First-principles data

LaZnPO (No. 166) by r2SCAN → volume 18.5 Å³ per atom